| Formula | Space group | Case | Theory | Remark | Result |
|---|---|---|---|---|---|
| Al₂Cs₂P₂S | C2/m, no. 12 | - | PBEsol | - | directional harmonic mean hole mass ⟨1/m_h*⟩⁻¹ 0.612 m_e; isotropic shear modulus μ (Hill approximation) 20.30 GPa; E_Hill 49.91 GPa; Poisson's ratio (Voigt–Reuss–Hill average) 0.230; longitudinal wave velocity of the polycrystalline aggregate 3.999 km s⁻¹ |
| Pd₃CaSr₂Sb₄ | C222, no. 21 | point defect Li(Pd) (8-fold site), 1/9 substitution | r2SCAN+rVV10 | - | DOS within ~0.4 eV of E_F 0.401 states/eV per atom |
| InRu₂Ta | P4/mmm, no. 123 | - | PBEsol | - | elastic tensor component C44 104.2 GPa; Poisson's ratio (Voigt–Reuss–Hill average) 0.317; longitudinal wave velocity of the polycrystalline aggregate 5.163 km s⁻¹; shear sound speed (polycrystalline) 2.675 km s⁻¹; Debye temperature (elastic) 354.9 K |
| AlPdCoSc | F4̄3m, no. 216 | - | PBEsol | - | enthalpy of formation -0.68 eV/atom |
| beta-TeI | C2/m | neutral Te vacancy (3-fold site), 24-atom cell, I-rich | r2SCAN+D4+SOC | doubtful: it includes the strain energy of another functional's geometry | defect formation energy -0.10 eV |
| GaRh₄Sc₃ | R3̄m, no. 166 | point defect Al(Ga), 1/4 substitution | r2SCAN | - | unit cell dimension a 4.457 Å; lattice constant c 21.84 Å; doped-site bond distance d_avg, averaged over the 8 nearest neighbours 2.708 Å; relative variation of the volume per atom 0.015 % |
| Al₂GaCa₂ | C2/m, no. 12 | neutral point defect V(Ca) (15-fold site), pure-element reservoirs, 30-atom supercell | PBEsol | - | defect formation energy 2.54 eV |
| Ti₂CoGe₂ | P4/mbm, no. 127 | - | r2SCAN | - | mean atomic volume 14.6 Å³ per atom |
| Cu₅Pt₄Ge | P1̄, no. 2 | (100) facet, 8.5 Å thick layer | PBEsol | - | DOS within ~0.2 eV of E_F 0.400 states/eV per atom |
| Rh₄YB₄ | P4₂/nmc, no. 137 | point defect Ag(Rh), 12.5% Ag substitution | LDA | - | DOS within ~0.4 eV of E_F 0.392 states/eV per atom |
| Cd3Zn3Se2Te4 | Pm | P substituting for Se (next to 4 Cd), 1 in 4 | HSE06 | - | computed maximum gap around the Fermi energy 1.548 eV; computed energy of the lowest unoccupied state relative to the highest occupied state 0.000 eV |
| Zn₂Ge₂Sb₃P | C2, no. 5 | - | HSE06 | - | enthalpy of formation -0.09 eV/atom |
| PtZr₄Si | P4/mcc, no. 124 | point defect Ta(Zr), 12.5% Ta substitution | r2SCAN+SOC | - | DOS within ~0.4 eV of E_F 0.814 states/eV per atom |
| ZrTeS₄ | C2/m, no. 12 | freestanding sheet, 5L | rVV10 | - | ionization potential 6.08 eV |
| CaNi8 | I4/mmm | neutral Ni vacancy (next to 1 Ca and 11 Ni), 27-atom cell | PBEsol | - | DOS within ~0.4 eV of E_F 1.607 states/eV per atom; spin polarization P close to the Fermi level -52.98 %; net μ_spin per cell 10.7 μB; largest local magnetic moment (spin contribution) 0.583 μB |
| Rh3Pt | Pm-3m | Au substituting for Rh, 1 in 24 | HSE06 | - | substitution energy E_sub 0.66 eV |
| Mg₂BaS₃ | Immm, no. 71 | (010) facet, 7.7 Å thick layer | r2SCAN | - | electron affinity 2.72 eV |
| Ba4Ni | Fdd2 | neutral Ni vacancy, 30-atom cell, Ni-rich | vdW-DF2 | doubtful: it includes the strain energy of another functional's geometry | defect formation energy 0.76 eV |
| PtSn₂S₄Se₂ | - | freestanding sheet | r2SCAN | doubtful | ionization potential 6.30 eV |
| BiSb₃Se₄Te₂ | P1, no. 1 | point defect P(Sb) (site 2 of 3), 1/9 substitution | r2SCAN+D3(BJ) | - | substitution energy E_sub 0.80 eV |
| BiSn₄Te₅ | R3̄m, no. 166 | neutral point defect V(Te) (site 1 of 3), 30 atoms per supercell | HSE06 | - | DOS within ~0.4 eV of E_F 0.221 states/eV per atom |
| FeO | Fm3̄m, no. 225 | - | PBEsol+SOC | - | net magnetization 2.00 Bohr magnetons per atom |
| ordered PtS₁.₅Se₀.₅ | Pm, no. 6 | neutral point defect V(Pt) (next to 5 S and 1 Se), 24 atoms per supercell | rev-vdW-DF2 | - | DOS within ~0.4 eV of E_F 0.323 states/eV per atom |
| TiCu8 | I4/mmm | Mn substituting for Cu (next to 10 Cu and 2 Ti), 1 in 24 | HSE06 | doubtful: it includes the strain energy of another functional's geometry | substitution energy E_sub -0.28 eV |